{"compound": "Hf3Pt3Sb4", "space_group": "I-43d", "method": "r2SCAN+rVV10", "ρ [g cm⁻³]": 12.99, "energy relative to the most stable decomposition products [meV/atom]": 72, "atomisation energy per atom [eV per atom]": 5.76}
{"compound": "orthorhombic NiHf5TmGe2", "space_group": "No. 38", "method": "r2SCAN meta-GGA", "remark": "4f moments left out", "total magnetic moment per atom [Bohr magnetons per atom]": 0.13}
{"compound": "hexagonal Ru3Hf2Si", "space_group": "No. 194", "method": "r2SCAN meta-GGA", "mean atomic volume [Å³ per atom]": 15.7}
{"compound": "MgTiN2", "space_group": "R-3m", "method": "r2SCANh", "E_form [eV per atom]": -1.59}